Simulation summary

r²SCAN predicts that an O atom (bonded to 1 In, 1 Ga and 1 Zn; 1.73 Å from the defect) at interstitial H (charge -1; as a hydroxyl; nearest metals Zn at 2.3 Å, Ga at 2.3 Å, In at 2.6 Å, Ga at 2.7 Å and Ga at 3.2 Å) in amorphous InGaZnO₄ (remark: not checked against measurements; a learned potential made the glass; it may ionize in a larger cell; metals trap two of the electrons, and in HSE06 such forms are almost never as stable as charge +1; includes a lasting rearrangement of the glass; without the cell's charged background, about 0.2 eV higher per unit of positive charge; with the core hole its sign may differ) has an initial-state chemical shift of the O 1s binding energy from its mean in the defect-free film of -0.19 eV and an O 1s binding energy shift in the initial-state approximation, relative to the same atom without the defect of 0.02 eV.